Task: estimate the AMSET (on r²SCAN's bands) result for rhombohedral ordered CdSe$_{0.25}$S$_{0.75}$ (No. 160) (wavelength: 405, thickness: 500, diameter: 20, bias: 1.2, gap: HSE06, bands: semilocal).
Answer: μ$_{n}$ (photodiode) 320.4 cm²/(V s) and hole mobility in the photodiode 32.5 cm²/(V s)

Q: What does AMSET (on r²SCAN's bands) give for orthorhombic LaGaO3 (Pnma) (wavelength: 193, thickness: 2000, diameter: 80, bias: 5, gap: HSE06, bands: semilocal, shift: 0.55) (remark: with an input set by hand)?
A: The μ$_{n}$ (photodiode) is 69.3 cm²/(V s) and the hole mobility in the photodiode is 6.7 cm²/(V s).

Task: estimate the AMSET (on r²SCAN's bands) result for orthorhombic MgSn$_{2}$O$_{5}$ (No. 36) (wavelength: 266, thickness: 1000, diameter: 30, bias: 2, gap: HSE06, bands: semilocal, shift: 0.6) (remark: with an input set by hand).
Answer: μ$_{n}$ (photodiode) 161.2 cm²/(V s) and hole mobility in the photodiode 12.9 cm²/(V s)

Task: estimate the AMSET (on r²SCAN's bands) result for orthorhombic CsPbCl3 (Pnma) (wavelength: 430, thickness: 500, diameter: 20, bias: 1.2, gap: HSE06, bands: semilocal).
Answer: μ$_{n}$ (photodiode) 25.2 cm²/(V s) and hole mobility in the photodiode 28.3 cm²/(V s)